We ran BLYP on a tetragonal MnFeCoPd(110) slab in P4mm, No. 99 (7.7 Å thick film) and found that its net magnetic moment μ is 2.04 μB per atom.

We ran HSE06 on monoclinic Mn5Fe7Co2Ge2 in Pm, No. 6 and found that its net magnetic moment μ is 2.59 μB per atom.

When the (100) surface of MgSnFeF6 in C2 (7.9 Å film) is calculated with r2SCAN, the net magnetic moment μ is 0.44 μB per atom.

We ran LDA on a LiMgPdSn-type TiFeCoSn(110) slab (4.2 Å thick film) and found that its net magnetic moment μ is 0.13 μB per atom.

We ran r2SCAN+D3(BJ)-ATM on the (110) surface of TiAu3Zn2 in P4/mmm (8.6 Å film) and found that its net magnetic moment μ is 0.20 μB per atom.

When a (010)-cut slab of Co2Pt2NiAl (approximately 7 Å thick, indexed in the ordered unit cell, with Cu on the outermost Al sites) is calculated with r2SCAN, the net magnetic moment μ is 0.85 μB per atom.

When the (10-11) surface of Fe2O3 in R-3c (7.8 Å film) is calculated with BEEF-vdW, the net magnetic moment μ is 0.80 μB per atom.

We ran HSE06 on a (110) film of Fe5CoNi4 (about 8 Å thick ({310} on the underlying tetragonal axes), with Pd for the outermost Fe) and found that its net magnetic moment μ is 1.79 μB per atom.